Computed values

r²SCAN run on amorphous phase of In-Ga-Zn-O with 2:1:2 cation stoichiometry, H atom (neighbours Zn at 1.70 Å (which has 3 O), In at 1.81 Å (5 O), In at 2.44 Å (5 O); nearest O at 2.39 and 2.44 Å) at interstitial H (charge -1; as H on metal; nearest metals Zn at 1.7 Å, In at 1.8 Å, In at 2.4 Å, In at 3.1 Å and Zn at 3.6 Å) (remark: such values missed their lab check, which had only other elements; a learned potential made the glass; usually not the lowest form at this charge) finished: ²H quadrupole coupling C_Q (eQV_zz/h) = 0.061 MHz, EFG tensor asymmetry = 0.50
r2SCAN with HSE06 band edges run on β-MoSi2 (space group P6222), interstitial Al (remark: a further charge may be stable; a lower state may be missing; this method missed its lab check) finished: lowest thermodynamically stable charge state = 0.00 e
PBE0-D3(BJ)/SMD//B3LYP-D4 run on attack of an F⁻ ion on GeH(GeH3)2–H (a cluster mimicking germanium) with Ge–H bond cleavage under aqueous conditions, 1 further explicit water, etchant at 1 mol/L, direct path with no adduct (remark: this method missed its lab check; the change with temperature is unreliable; with so few waters the separated reactants lie too high, so the etchant seems too reactive; ωB97M-V's barriers for Ge and SiGe are far above those from measured etch rates) finished: decadic logarithm of the Eyring–Polanyi rate per bond in s⁻¹ at 80 °C with etchant at 1 mol dm⁻³ = -10.1
r²SCAN run on amorphous phase of In-Ga-Zn-O with 2:1:1 cation stoichiometry, O atom (bonded to 2 In and 1 Zn; 3.39 Å from the defect) (the higher in coupling of 2 such) at an O vacancy (charge +2; the missing O was bonded to 4 In; nearest metals In at 2.1 Å, In at 2.2 Å, In at 2.6 Å, In at 2.9 Å and In at 3.5 Å) (remark: such values missed their lab check; a learned potential made the glass) finished: ¹⁷O quadrupole coupling C_Q (eQV_zz/h) = 5.63 MHz, EFG tensor asymmetry = 0.41
r2SCAN+rVV10 run on Ru(EtCp)2 adsorbed on bare Ta(110), molecular adsorbate, areal density 0.81 nm⁻² (remark: partly dissociated, with a bond stretched by over 18%; at best metastable, as a reacted form is lower in r2SCAN+rVV10) finished: min. d(Ru–Ta), adsorbate Ru to surface Ta = 2.84 Å, min. d(C–Ta), adsorbate C to surface Ta = 2.23 Å, min. d(H–Ta), adsorbate H to surface Ta = 2.05 Å, largest Ru-C bond length change, adsorbed minus free molecule = 0.594 Å, maximum change in C–C bond length upon adsorption = 0.103 Å, largest C-H bond length change, adsorbed minus free molecule = 0.077 Å
r2SCAN+rVV10 run on (Y, Ti)-codoped HfO2 in the antipolar Pbca structure (6.25% and 3.12% cation substitution, respectively, with compensating vacancies at 1.56% of O sites), relaxed lattice parameters and positions (zero stress), one Hf29Y2TiO63 SQS, no configurational averaging finished: cell volume normalized per cation site = 33.14 Å3
rev-vdW-DF2 run on reaction Co(CH2CHCH2)(CO)3(g) + 2 SiH3N(CH3)2(g) → CoSi2(s) + 2 CH3NCH2(g) + 3/2 C2H2(g) + 3 CO(g) + 5 H2(g) (remark: this method missed its lab check, putting depositions too far uphill) finished: reaction energy from total electronic energies = 7.14 eV, Δ_rG at 200 °C, p_i = 1 bar for every gas = 0.88 eV, Δ_rG at 300 °C, p_i = 1 bar for every gas = -0.22 eV, Δ_rG at 400 °C, p_i = 1 bar for every gas = -1.33 eV
CCSD(T)//ωB97X-D3(BJ) run on splitting of a free TiFCl molecule into neutral TiCl and F fragments (remark: not checked against measurements) finished: 0 K bond dissociation energy = 6.55 eV